First-principles data

formula  space group  case  theory  remark  result
TaIrGa5  P4/mmm  on the lattice of ZrIrGa5  r²SCAN+SOC  -  electronic DOS in a window of about ±0.2 eV centered on the Fermi energy 0.384 states/eV per atom
GeSi₅C₂  Amm2, #38  -  vdW-DF3-opt2  -  electronic DOS in a window of about ±0.2 eV centered on the Fermi energy 0.105 states/eV per atom
Ti₄C₃O  Cmmm, #65  -  HISS  -  electronic DOS in a window of about ±0.2 eV centered on the Fermi energy 0.210 states/eV per atom
Ti₆InGa  P6̄m2, #187  -  r²SCAN  -  electronic DOS in a window of about ±0.2 eV centered on the Fermi energy 0.827 states/eV per atom
Zr₂VB₄  Immm, #71  +2.4% equibiaxial strain in (001), other strain components zero  PBEsol  -  electronic DOS in a window of about ±0.2 eV centered on the Fermi energy 0.480 states/eV per atom; E_strained − E_unstrained 18.96 meV atom⁻¹; average in-plane stress (σ_xx + σ_yy)/2 (tensile > 0) 11.15 GPa
AgSn₂  Fm3̄m, #225  -  PBEsol  doubtful  electronic DOS in a window of about ±0.2 eV centered on the Fermi energy 0.525 states/eV per atom; mean Fermi speed 10.44 10⁵ m/s
Hf₂MnVPt₄  Cmmm, #65  -  AM05  -  electronic DOS in a window of about ±0.2 eV centered on the Fermi energy 0.926 states/eV per atom; spin polarization ratio near the Fermi energy -7.54 %; maximum site-projected spin moment 3.396 Bohr magnetons
In₄AlAsSb₄  R3m, #160  -  PBEsol  -  electronic DOS in a window of about ±0.2 eV centered on the Fermi energy 0.041 states/eV per atom
AgSb  P21/m  -  BLYP  -  electronic DOS in a window of about ±0.2 eV centered on the Fermi energy 0.382 states/eV per atom; mean Fermi speed 9.707 10⁵ m/s; Drude ħω_p (rms average over x, y and z) 7.568 eV; product of resistivity and electron mean free path, averaged over directions 9.611 10⁻¹⁶ Ω m²
W₂VC₃  Cm, #8  -  optPBE-vdW  -  electronic DOS in a window of about ±0.2 eV centered on the Fermi energy 0.584 states/eV per atom
Ba2Pd3  Immm  -  HSE06  -  electronic DOS in a window of about ±0.2 eV centered on the Fermi energy 0.191 states/eV per atom
Ta₂Mo₅  I4/mmm, #139  -  HISS  -  electronic DOS in a window of about ±0.2 eV centered on the Fermi energy 0.377 states/eV per atom